Calculated properties

* trigonal ordered Hf₀.₆Zr₀.₄S₁.₂Se₀.₈ (P3m1, no. 156), neutral Hf monovacancy (next to 6 Se), supercell size: 45 atoms, reference: pure elements: LDA (remark: doubtful: it includes the strain energy of another functional's geometry) E_f 7.48 eV